- hafnium(IV) oxide in Pca2$_1$, point defect La$_{\mathrm{Hf}}$, q = 0, S = 1/2, approximately C1 symmetry: PBEsol on HSE06 geometries (remark: a lower, rearranged state exists; the electron may be partly the host's own) spin population summed over all Hf atoms -0.01 electrons, spin population summed over all La atoms 0.04 electrons, spin population summed over all O atoms 0.98 electrons